Calculated properties

We ran r2SCAN on cubic cobalt gallium boride (Co10GaB3) (space group Fm-3m) and found that its gallium electric field gradient (Vzz) is 0.00 ×10²¹ V/m², its boron electric field gradient (Vzz) is 0.21 ×10²¹ V/m², its electric field gradient asymmetry η at the boron nucleus is 0.00, its absolute value of the nuclear quadrupole coupling constant of boron is 0.206 MHz and its highest-frequency B NQR line is 0.103 MHz.
We ran r2SCAN on cubic rubidium lithium lutetium fluoride (Rb2LiLuF6) (space group Fm-3m) and found that its rubidium electric field gradient (Vzz) is 0.00 ×10²¹ V/m², its lithium electric field gradient (Vzz) is 0.00 ×10²¹ V/m², its lutetium electric field gradient (Vzz) is 0.00 ×10²¹ V/m², its fluorine electric field gradient (Vzz) is 2.11 ×10²¹ V/m² and its electric field gradient asymmetry η at the fluorine nucleus is 0.00.
We ran r2SCAN on tetragonal Ti2IrPdCu2In2 (space group P-4m2) and found that its titanium electric field gradient (Vzz) is -1.90 ×10²¹ V/m², its electric field gradient asymmetry η at the titanium nucleus is 0.85, its absolute value of the nuclear quadrupole coupling constant of titanium is 11.4 MHz, its highest-frequency Ti NQR line is 2.24 MHz, its palladium electric field gradient (Vzz) is -0.32 ×10²¹ V/m² and its electric field gradient asymmetry η at the palladium nucleus is 0.00.
When orthorhombic niobium nickel boride (NbNi4B2) (space group Cmmm) is calculated with r2SCAN, the niobium electric field gradient (Vzz) is -2.36 ×10²¹ V/m², the electric field gradient asymmetry η at the niobium nucleus is 0.29, the absolute value of the nuclear quadrupole coupling constant of niobium is 18.3 MHz, the highest-frequency Nb NQR line is 3.02 MHz, the boron electric field gradient (Vzz) is -0.29 ×10²¹ V/m² and the electric field gradient asymmetry η at the boron nucleus is 0.07.
We ran r²SCAN+U on triclinic KV2(P2O7)2 (space group P-1) and found that its potassium electric field gradient (Vzz) is -2.12 ×10²¹ V/m², its electric field gradient asymmetry η at the potassium nucleus is 0.67, its absolute value of the nuclear quadrupole coupling constant of potassium is 3.08 MHz, its highest-frequency K NQR line is 1.65 MHz, its vanadium electric field gradient (Vzz) is -6.62 ×10²¹ V/m² and its electric field gradient asymmetry η at the vanadium nucleus is 0.80.
When tetragonal strontium copper zinc germanide (Sr2Cu3ZnGe4) (space group P-4m2) is calculated with r2SCAN, the strontium electric field gradient (Vzz) is 2.76 ×10²¹ V/m², the electric field gradient asymmetry η at the strontium nucleus is 0.36, the absolute value of the nuclear quadrupole coupling constant of strontium is 20.4 MHz, the highest-frequency Sr NQR line is 3.36 MHz, the zinc electric field gradient (Vzz) is -1.39 ×10²¹ V/m² and the electric field gradient asymmetry η at the zinc nucleus is 0.00.
We ran r2SCAN on triclinic BaZnSi3O8 (space group P-1) and found that its barium electric field gradient (Vzz) is 15.3 ×10²¹ V/m², its electric field gradient asymmetry η at the barium nucleus is 0.72, its absolute value of the nuclear quadrupole coupling constant of barium is 87.5 MHz, its highest-frequency Ba NQR line is 47.3 MHz, its zinc electric field gradient (Vzz) is 4.67 ×10²¹ V/m² and its electric field gradient asymmetry η at the zinc nucleus is 0.86.
When Y4AlSiO8N (space group P21/c) is calculated with r2SCAN, the nitrogen electric field gradient (Vzz) is 1.06 ×10²¹ V/m², the electric field gradient asymmetry η at the nitrogen nucleus is 0.89, the absolute value of the nuclear quadrupole coupling constant of nitrogen is 0.526 MHz and the highest-frequency N NQR line is 0.511 MHz.
When monoclinic strontium calcium tin sulfide (SrCa2SnS4) (space group P2/m) is calculated with r²SCAN+rVV10, the strontium electric field gradient (Vzz) is -1.26 ×10²¹ V/m², the electric field gradient asymmetry η at the strontium nucleus is 0.17, the absolute value of the nuclear quadrupole coupling constant of strontium is 9.27 MHz, the highest-frequency Sr NQR line is 1.54 MHz, the tin electric field gradient (Vzz) is -0.31 ×10²¹ V/m² and the electric field gradient asymmetry η at the tin nucleus is 0.89.
When tetragonal In2PoSe2 (space group I41md) is calculated with r²SCAN+rVV10, the indium electric field gradient (Vzz) is -8.72 ×10²¹ V/m², the electric field gradient asymmetry η at the indium nucleus is 0.34, the absolute value of the nuclear quadrupole coupling constant of indium is 163 MHz, the highest-frequency In NQR line is 26.9 MHz, the polonium electric field gradient (Vzz) is -130 ×10²¹ V/m² and the electric field gradient asymmetry η at the polonium nucleus is 0.06.
We ran r²SCAN+U on trigonal CrRhAsO6 (space group P-31c) and found that its arsenic electric field gradient (Vzz) is 1.43 ×10²¹ V/m², its electric field gradient asymmetry η at the arsenic nucleus is 0.00, its absolute value of the nuclear quadrupole coupling constant of arsenic is 10.7 MHz, its highest-frequency As NQR line is 5.36 MHz, its oxygen electric field gradient (Vzz) is -10.8 ×10²¹ V/m² and its electric field gradient asymmetry η at the oxygen nucleus is 0.99.
When triclinic RbCmCl4 (space group P-1) is calculated with r²SCAN+rVV10, the rubidium electric field gradient (Vzz) is -2.49 ×10²¹ V/m², the electric field gradient asymmetry η at the rubidium nucleus is 0.66, the absolute value of the nuclear quadrupole coupling constant of rubidium is 8.03 MHz and the highest-frequency Rb NQR line is 4.30 MHz.